Crystal, Symmetry, Case, Functional, Remark, Result
Si (elemental silicon), Fd-3m, "vacant Si site at the Frank partial dislocation of vacancy type, Burgers vector 1/3⟨111⟩, line along ⟨110⟩, fault plane (111), core structure: 5/7 ring, with every atom fourfold, one defect per 15.4 Å of line", HSE06 on r2SCAN geometries, not checked against measurements, "most stable charge state at the dislocation core with the Fermi level at mid-gap 0.00 e; most stable charge state in the bulk with the Fermi level at mid-gap 0.00 e; +1/0 charge-state transition energy at the dislocation core, referenced to the bulk valence band edge 0.47 eV; 0/-1 charge-state transition energy at the dislocation core, referenced to the bulk valence band edge 0.74 eV; charge transition level ε(+2/+1) in the bulk, relative to the VBM 0.08 eV; charge transition level ε(+1/0) in the bulk, relative to the VBM 0.12 eV"
CH3NCH adsorbed on Al-terminated NiAl(100), -, -, rev-vdW-DF2, -, Bader charge on the adsorbate (net) -2.18 e; ΔΦ upon adsorption (1 adsorbate per 1.0 nm²) -0.32 eV; wavenumber of the stiffest harmonic adsorbate mode 2982 cm-1
m-hafnium(IV) oxide, -, "(Cu_i–La_Hf) defect complex, net spin 1 μB at charge -1 and 0 μB at charge -2", DD-r2SCAN, one charge is never the lowest (negative U); the host also self-traps holes; such values missed their lab check, emission bandwidth at 0 K for hole capture by a center of charge -2 0.51 eV
BaSnO3 (barium metastannate), Pm-3m, "cubic perovskite structure, in tension along [100], other stresses relaxed", r2SCAN, past the first instability in r2SCAN, true stress at 7.5% elongation 13.2 GPa; true stress at 10% elongation 15.7 GPa; true stress at 12.5% elongation 17.5 GPa; true stress at 15% elongation 18.8 GPa; true stress at 17.5% elongation 19.7 GPa; true stress at 20% elongation 20.1 GPa